- Cd3HgS4 (space group No. 221): HSE06 (remark: doubtful: it includes the strain energy of another functional's geometry) mixing energy relative to CdS and HgS in the Fm-3m structure 1.953 meV per atom